BaMnS3 in P63/mmc; r2SCAN; magnetization M 0.00 μB per atom
SrAuZn in Pnma; r2SCAN+rVV10; magnetization M 0.00 μB per atom
Ca2Al3Si in P-6m2; r2SCAN; magnetization M 0.00 μB per atom
NaGaI4 in Pmn21; r2SCAN+rVV10; magnetization M 0.00 μB per atom
Ti3Nb3HgIn in R3; r2SCAN (remark: the magnetic order is undecided); magnetization M 0.00 μB per atom
Sr3Ti3O6(BO3)2 in P-62m; r2SCAN; magnetization M 0.00 μB per atom
Rb2AgMnCl6 in Fm-3m; r2SCAN+U+rVV10; magnetization M 0.40 μB per atom
KBa2Ta3O10 in Amm2; r2SCAN; magnetization M 0.00 μB per atom
K2TiSe3 in C2/c; r2SCAN+rVV10; magnetization M 0.00 μB per atom
CrSe in Cccm; r2SCAN+rVV10; magnetization M 2.00 μB per atom
NiRhBe2 in Fm-3m; r2SCAN; magnetization M 0.00 μB per atom
K4Ba2Bi2O in I4/mmm; r2SCAN+rVV10; magnetization M 0.00 μB per atom
LiAl(CN2)2 in Pnnm; r2SCAN+D4; magnetization M 0.00 μB per atom
GaPH3I3 in R3; r2SCAN+D4; magnetization M 0.00 μB per atom
Nb2W in I4/mmm; r2SCAN; magnetization M 0.00 μB per atom
Sr2PbSe3 in I4/mmm; r2SCAN+rVV10; magnetization M 0.00 μB per atom
SrMg2P2 in P-3m1; r2SCAN; magnetization M 0.00 μB per atom
TlPbTe2Br2 in P4mm; r2SCAN+rVV10; magnetization M 0.00 μB per atom
LaYOs4 in F-43m; r2SCAN; magnetization M 0.00 μB per atom
Na5BiO5 in C2/m; r2SCAN; magnetization M 0.00 μB per atom
KMgBO3 in C2/m; r2SCAN+rVV10; magnetization M 0.00 μB per atom
ThPtSi in P63mc; r2SCAN; magnetization M 0.00 μB per atom
Zn(NH3)CN2 in Cc; r2SCAN+rVV10; magnetization M 0.00 μB per atom
Ba2InO3Br in P4/nmm; r2SCAN; magnetization M 0.00 μB per atom